Calculated properties

Sr3YRhO6 (#167) by GGA-PBEsol -> computed largest gap near EF 2.172 eV, computed gap between the highest occupied and lowest unoccupied levels 2.172 eV
In3Cu2Co2Sb3 (#156), cobalt-site gallium (GaCo) (next to 1 Cu, 1 In and 6 Sb), 1 in 6 by r²SCAN -> cell length a 4.229 angstrom, c 12.85 angstrom, mean dopant-site bond length (CN = 8) 2.846 angstrom, ΔV_atom/V_atom 3.089 %
rhombohedral Fe3B7O13Cl, neutral boron monovacancy (VB) (site 3 of 3), 48-atom cell by GGA-PBEsol (remark: doubtful) -> computed largest gap near EF 0.378 eV
Na2ZrCl6 (R-3) by MS-PBEl (remark: doubtful) -> electron effective mass 3.73 mₑ
MgIn4Ga4 (#139), neutral hydrogen at an interstitial site (H_i), 27-atom cell, from the pure elements by r²SCAN (remark: doubtful) -> formation enthalpy 1.24 eV
Zn2In2S5 (R3m), P substituting for S (next to 1 Zn), 1 in 20 by HISS (remark: doubtful) -> cell spin magnetic moment 1 μB
MgSc2Mn (#123) by GGA-PBEsol -> isotropic aggregate VP 5.520 km s⁻¹, transverse sound velocity vt of the polycrystalline aggregate 3.049 km s⁻¹, θD from elastic constants 377.4 K
MgZnSiO4 (#74) by r²SCAN -> D_calc 4.398 g/cm3, mean NN distance 1.849 angstrom, cell length a 5.625 angstrom, lattice constant b 5.755 angstrom, c 8.480 angstrom, avg. distance from Si to its 6 NNs 1.829 angstrom
SrCo2Sb2 (#139), (101) surface, 8.0 Å film by GGA-PBEsol -> vacuum work function 4.38 eV
ordered Mg0.25Cd0.75Te (#8) by HSE -> computed lowest direct band-gap energy E_dir 1.898 eV
NaO4I (#15), sodium-site calcium (CaNa), 1 in 4 by WC (remark: doubtful: it includes the strain energy of another functional's geometry) -> substitution energy E_sub -3.43 eV
BiSbTe2Se, free-standing 2D crystal by r2SCAN+D3(BJ) (remark: doubtful: it includes the strain energy of another functional's geometry) -> ΔE_mix vs. isostructural 2D BiSbTe3 and 2D BiSbSe3 17.51 meV per atom